Task: estimate the DFT-HSE06 result for In substituting for Cd (site 1 of 4) in Cd6S5Se (R3) (1 in 12).
Answer: calculated width of the largest electronic gap close to EF 1.599 eV and calculated E_gap (HOMO-LUMO) 0.000 eV

Q: What does DFT-PBEsol give for hexagonal Ag3AlZn3 (P63/m)?
A: The electronic density of states near the Fermi level (within about 0.4 eV) is 0.244 states/eV per atom.

Q: What does DFT-r2SCAN give for the neutral point defect Va_C (site 3 of 3) in rhombohedral ordered Hf0.2Ti0.8C (R-3m) (40-atom cell)?
A: The average outward displacement of the defect's nearest neighbors is 0.089 Å and the largest displacement magnitude among host-lattice atoms is 0.090 Å.

Q: What does DFT-PBEsol give for the (001) face of tetragonal In2IrO6 (P42/mnm) (4.9 Å film) (remark: doubtful)?
A: The surface energy per unit area is 1.68 J/m2.

Task: estimate the DFT-PBEsol result for the (110) surface of RhInBi (F-43m) (11.4 Å film).
Answer: surface energy per unit area 0.84 J/m2

Task: estimate the SevenNet-0 (machine-learned potential) result for the neutral point defect O_i in trigonal AuCu2Sn3 (P-3m1) (36-atom cell, from the pure elements).
Answer: energy of formation -0.63 eV

Q: What does r²SCAN+D3(BJ) give for a sheet of trigonal AlAsSSi (P3m1) (2 layers)?
A: The directionally averaged hole effective mass (harmonic mean) is 0.183 m₀.

Task: estimate the DFT (LDA) result for the point defect I_Te (4-fold site) in monoclinic Br2TaTe2 (C2/m) (1 in 16) (remark: doubtful: it includes the strain energy of another functional's geometry).
Answer: ΔE_sub -0.38 eV

Task: estimate the DFT-PBEsol result for BaSrSbCl (R3m).
Answer: elastic stiffness coefficient c33 23.54 GPa, elastic stiffness coefficient c44 15.20 GPa, VRH Poisson's ratio 0.292, longitudinal wave speed cL in a polycrystal 2.947 km/s, vt (polycrystal) 1.598 km/s and Debye temperature from elastic wave velocities 161.2 K

Task: estimate the DFT-PBEsol result for Al substituting for Zn in SrIrZn2 (P63/mmc) (1 in 16).
Answer: electronic density of states near the Fermi level (within about 0.4 eV) 0.516 states/eV per atom

Task: estimate the DFT-PBEsol result for tetragonal CuGa2PSe2 (I-4m2).
Answer: V/N 21.0 Å^3/atom

Q: What does DFT-HSE06 give for the point defect C_N (site 1 of 3) in monoclinic Al2In2N3P (Pm) (1 in 12) (remark: doubtful: it includes the strain energy of another functional's geometry)?
A: The ΔE_sub is 2.32 eV.

Q: What does DFT-PBEsol give for a (001) film of SrIr4Ga2Ge4 (about 9 Å thick (on the ordered crystal's own axes), with Si for the outermost Ge)?
A: The average nearest-neighbor distance is 2.464 Å, the distance between the outermost atomic planes is 7.883 Å and the dNN between a substituted site and the rest of the film is 2.386 Å.

Task: estimate the HSE03 result for the (010) face of monoclinic GeNbPt (P21/m) (3.9 Å film).
Answer: E_vac − EF 4.54 eV

Q: What does DFT (LDA) give for IrCo6Ni5 (Cmmm)?
A: The electronic density of states near the Fermi level (within about 0.4 eV) is 1.351 states/eV per atom, the spin polarisation near the Fermi level is -46.66 % and the maximum atom-resolved spin moment is 1.602 μ_B.

Q: What does DFT (LDA) give for the (010) face of orthorhombic Co2Ga5La (Immm) (10.2 Å film)?
A: The electronic density of states near the Fermi level (within about 0.2 eV) is 0.559 states/eV per atom.